BC adsorbed on RhSi(011) (MnP type, b < a < c setting) with Si termination by rev-vdW-DF2 → minimum adsorbate–surface B–Si distance 1.87 Å, minimum adsorbate–surface B–Rh distance 2.35 Å, minimum adsorbate–surface C–Si distance 1.74 Å, minimum adsorbate–surface C–Rh distance 2.25 Å, boron–carbon bond length in the adsorbate 1.41 Å